HSE06 predicts that the point defect Y_La (next to 10 Mg and 3 Pd) in Mg₄La₂PtPd in No. 38 (1-in-6 replacement) has a substitution energy E_sub of 0.1 eV.

LDA predicts that the point defect N_As (site 2 of 3) in In₈As₇Sb in No. 146 (1-in-14 replacement) (remark: doubtful: it includes the strain energy of another functional's geometry) has a substitution energy E_sub of 0.9 eV.

HSE06+D3(BJ) predicts that Te substituting for S (site 1 of 7) in Hf3ZrS7Se in P3m1 (1 in 28) has a substitution energy E_sub of 1.4 eV.

HSE06+D3(BJ) predicts that the point defect Sb_Mo (site 2 of 2) in TiMo₂S₆ in No. 8 (1-in-6 replacement) has a substitution energy E_sub of 4.3 eV.

LDA gives the point defect Se_S in RbTlS in No. 156 (1-in-9 replacement) (remark: doubtful: it includes the strain energy of another functional's geometry) a substitution energy E_sub of 0.2 eV.

MACE-MPA-0 (machine-learned potential) predicts that the point defect Si_N in CuCNS in No. 186 (1-in-8 replacement) has a substitution energy E_sub of 3.1 eV.

MACE-MPA-0 (machine-learned potential) gives Mn substituting for Co (next to 6 Co, 2 Ni and 4 Ru) in RuCo2Ni in Pmm2 (1 in 16) a substitution energy E_sub of -0.2 eV.

r2SCAN predicts that the point defect Ga_Si in TiPdSi in No. 62 (1-in-16 replacement) has a substitution energy E_sub of 0.8 eV.

r²SCAN+D3(BJ)-ATM predicts that Rb substituting for Ba (14-fold site) in Ba5SnGe2 in Fmmm (1 in 20) has a substitution energy E_sub of 0.7 eV.

PBEsol gives As substituting for Se (site 1 of 3) in Cd4Hg2S3Se3 in Pmm2 (1 in 6) a substitution energy E_sub of 1.9 eV.

PBEsol predicts that the point defect Na_Cd in Pb₃CdS₂Te₂ in No. 6 (1-in-4 replacement) (remark: doubtful) has a substitution energy E_sub of -1.0 eV.

PET-MAD-S 1.6 (machine-learned potential) predicts that the point defect Sn_Ga (site 3 of 3) in In₅Ga₃Sb₈ in No. 1 (1-in-6 replacement) has a substitution energy E_sub of 0.5 eV.